optB88-vdW predicts that ordered Ba0.5Sr0.5PtAs [P-3m1] has a density of states within about 0.2 eV of the Fermi level of 0.756 states/eV per atom.
N12 predicts that Sr2Sb2O5 [C2/m] has an elastic Debye temperature of 241.8 K.
DFT-PBEsol predicts that Hf2GeN [P63/mmc] (+1.2% biaxial strain in the (0001) plane) has a lowest optical phonon at the zone centre (negative if imaginary) of 64.77 cm⁻¹.
DFT-PBEsol predicts that Sc3TlIn2Te6 [C2/m] has a bulk modulus of 38 GPa.